First-principles data

Q: What does DFT (r2SCAN) give for Ga₂SiN₃ (Pnnm, No. 58)?
A: The formation energy is -0.8 eV per atom.